Computed values

* InAl3As4 (P-43m), +2.25% uniaxial strain along [001], other dimensions held: GLLB-SC hole mass (harmonic mean over directions) 0.231 m_e
* ordered Ba₀.₅Ca₀.₅TiO₃ (Amm2), at the lattice parameters of BaSrTi₂O₆: PBE (remark: doubtful) hole mass (harmonic mean over directions) 1.262 m_e